Cu1 Mg2 Pt5 (space group I4/mmm, no. 139) | DFT (r2SCAN) | cell volume per atom: 15 Å³/atom
Eu1 Ge2 Ru2 (space group I4/mmm, no. 139), Ru-99 Moessbauer spectrometry | DFT (r2SCAN) | Ru isomer shift relative to Ru metal: -0.46 mm/s | Ru quadrupole coupling constant: 0.46 mm/s | EFG tensor eigenvalue V_zz for Ru: 5.99 ×10²¹ V/m² | electric field gradient asymmetry η at the ruthenium nucleus: 0.00
Pd9 W1 Zn2 (space group P4/mmm, no. 123) | DFT (r2SCAN) | W 5d partial density of states at the Fermi level per eV per W atom: 0.82 | Pd 4d partial density of states at the Fermi level per eV per Pd atom: 0.54 | Zn 3d partial density of states at the Fermi level per eV per Zn atom: 0.010
Cr1 Mn2 O6 Ta1 (space group R3, no. 146) | r2SCAN+U | conduction-band effective mass: 2.20 m_e
Rh5 Si2 Y3 (space group P4/mbm, no. 127) | DFT (r2SCAN) | shear modulus: 68.3 GPa | modulus of elasticity in tension: 177 GPa | Poisson ratio (ν): 0.29 | ρ: 7.98 g/cm^3 | bulk modulus: 141 GPa | universal anisotropy factor A_U: 0.05
Tl2MnBr4Cl (space group P4/mmm) | r2SCAN+U+rVV10 | magnetisation μ_0M: 0.19 T | spin polarisation at the Fermi level: 100 %
Ca1 Ir1 O8 Ti2 (space group Cmmm, no. 65) | r2SCAN shifted to the HSE06 gap | n_a(589 nm): 2.76 | refractive index at 589 nm for light polarized along b: 4.15 | index of refraction along c at a wavelength of 589 nm: 2.97
CrMnIrAl (space group F-43m) | DFT (r2SCAN) | size of the spin moment per chromium atom with spin-orbit interaction included: 2.80 μ_B | size of the spin moment per manganese atom with spin-orbit interaction included: 3.67 μ_B | size of the spin moment per iridium atom with spin-orbit interaction included: 0.25 μ_B | total spin mag. moment incl. SO coupling: 1.00 μB per formula unit
Ag2 Br4 Fe1 (space group I4̄2m, no. 121) | r2SCAN+U+rVV10 | net magnetic moment μ: 0.0 μB per atom
Br9 Cs3 Mg1 Tl2 (space group P3̄m1, no. 164) | r2SCAN+rVV10 | R(450 nm): 10 % | R(550 nm): 11 % | R(633 nm): 13 % | R(650 nm): 13 %
Nb3 Ti1 V1 (space group P2₁/m, no. 11) | DFT (r2SCAN) | Ti 3d electron count per atom (filled states): 2.8 | E_F-referenced center of mass of the occupied Ti 3d partial DOS: -1.34 eV | Nb 4d electron count per atom (filled states): 4.4 | E_F-referenced center of mass of the occupied Nb 4d partial DOS: -1.69 eV | V 3d electron count per atom (filled states): 3.8 | E_F-referenced center of mass of the occupied V 3d partial DOS: -1.33 eV
Ga4 Sm9 (space group I4/m, no. 87) | DFT (r2SCAN) | Sm 5d electron count per atom (filled states): 2.1 | E_F-referenced center of mass of the occupied Sm 5d partial DOS: -1.40 eV | Ga 4s electron count per atom (filled states): 1.2 | E_F-referenced center of mass of the occupied Ga 4s partial DOS: -6.20 eV | Ga 4p electron count per atom (filled states): 2.3 | E_F-referenced center of mass of the occupied Ga 4p partial DOS: -1.68 eV
O4 Sc2 Sr1 (space group Cmcm, no. 63) | DFT (r2SCAN) | mean Bader atomic volume of strontium: 15.2 Å3 | mean Bader atomic volume of scandium: 8.5 Å3 | mean Bader atomic volume of oxygen: 13.9 Å3
Sb1 Se3 Sn2 (space group Immm, no. 71) | r2SCAN+rVV10 | density of states at the Fermi level: 0.32 per eV per atom
Cu4 Hf1 Zn5 (space group P4/mmm, no. 123) | DFT (r2SCAN) | density of states at the Fermi level: 0.35 per eV per atom
Cl9 Cs3 Mn2 Zn1 (space group R3m, no. 160) | r2SCAN+U+rVV10 shifted to the HSE06 gap | n_o(589 nm): 1.79 | index of refraction along c at a wavelength of 589 nm: 1.81
Ir2 Mg1 Ru1 Y3 Zn2 (space group Amm2, no. 38) | DFT (r2SCAN) | elastic stiffness constant C44: 40.5 GPa | elastic stiffness constant C55: 55.6 GPa | elastic stiffness constant C66: 58.6 GPa
Ni1 O12 Os3 Rb2 (space group C2, no. 5) | DFT (r2SCAN) | size of the spin moment per nickel atom with spin-orbit interaction included: 1.39 μ_B | size of the spin moment per osmium atom with spin-orbit interaction included: 0.15 μ_B
Ga3 W2 Zn9 (space group P3̄m1, no. 164) | DFT (r2SCAN) | density of states at the Fermi level: 0.23 per eV per atom
BaNiSn2Ge (space group I4mm) | DFT (r2SCAN) | absolute value of eQV_zz/h at the germanium nucleus: 28.1 MHz | highest ν_NQR(Ge): 4.68 MHz
F6 Rb4 Sr1 (space group R3̄c, no. 167) | DFT (r2SCAN) | EFG tensor eigenvalue V_zz for Sr: -0.25 ×10²¹ V/m² | electric field gradient asymmetry η at the strontium nucleus: 0.00 | absolute value of eQV_zz/h at the strontium nucleus: 1.87 MHz | highest ν_NQR(Sr): 0.312 MHz | EFG tensor eigenvalue V_zz for F: -0.67 ×10²¹ V/m² | electric field gradient asymmetry η at the fluorine nucleus: 0.87
Au2 S2 Sb1 (space group C2/m, no. 12) | r2SCAN+rVV10 | slope of E_g versus pressure: -137 meV/GPa | theoretical volumetric deformation potential of the energy gap: 4.13 eV | theoretical V(∂E_g^dir/∂V): 2.72 eV | bulk modulus: 30.1 GPa
Ba3Y3ScTe8 (space group R-3m) | r2SCAN+rVV10 | cell volume per atom: 36 Å³/atom
Cr1 O4 Sc1 (space group C222₁, no. 20) | r2SCAN+U | conduction-band effective mass: 2.60 m_e
F6 Sn1 Ti1 (space group C2/c, no. 15) | r2SCAN shifted to the HSE06 gap | refractive index at 589 nm for light polarized along b: 1.75 | refractive index (589 nm, 41° from c): 1.75 | n (λ = 589 nm, E at 27° to a): 1.79
B1 Cu1 F5 (space group P4/n, no. 85) | DFT (r2SCAN) | bulk modulus divided by modulus of rigidity: 3.13 | longitudinal sound velocity: 4.35 km s⁻¹ | shear wave velocity: 2.06 km s⁻¹ | v_m: 2.32 km s⁻¹ | T_Debye: 313 K | minimum lattice thermal conductivity κ_min: 0.97 W/(m·K)
Al1 Ga5 La12 (space group Immm, no. 71) | DFT (r2SCAN) | resistivity × MFP, worst axis: 51.3 ×10⁻¹⁶ Ω m² | charge-current spin polarization P_j: 13 %
CHKN₂ (space group P2₁2₁2₁, no. 19) | r2SCAN+rVV10 | slope of E_g versus pressure: 95.9 meV/GPa | theoretical volumetric deformation potential of the energy gap: -2.71 eV | theoretical V(∂E_g^dir/∂V): -2.71 eV | bulk modulus: 28.2 GPa
Al1 Au2 Y1 (space group R3̄m, no. 166) | DFT (r2SCAN) | EFG tensor eigenvalue V_zz for Y: -1.35 ×10²¹ V/m² | electric field gradient asymmetry η at the yttrium nucleus: 0.00 | EFG tensor eigenvalue V_zz for Al: 2.85 ×10²¹ V/m² | electric field gradient asymmetry η at the aluminum nucleus: 0.00 | absolute value of eQV_zz/h at the aluminum nucleus: 10.1 MHz | highest ν_NQR(Al): 3.03 MHz
In1 Rh6 Sc5 (space group Immm, no. 71) | DFT (r2SCAN) | imaginary part of the interband dielectric function at 3 eV: 7.6 | imaginary part of the interband dielectric function at 5 eV: 14
Fe1 Ni3 (space group P6₃/mmc, no. 194) | DFT (r2SCAN) (remark: metallic, and in good metals electrons carry most of the heat) | bulk modulus divided by modulus of rigidity: 2.16 | longitudinal sound velocity: 6.21 km s⁻¹ | shear wave velocity: 3.32 km s⁻¹ | v_m: 3.71 km s⁻¹ | T_Debye: 499 K | minimum lattice thermal conductivity κ_min: 1.5 W/(m·K); vs experimental value: Fe1 Ni3 (phase not stated): Debye temperature 400 K (calorimetric, approximate value, specific heat)
Cl3 Fr1 V1 (space group P6₃/mmc, no. 194) | r2SCAN+U+rVV10 | theoretical VBM–CBM gap: 3.3 eV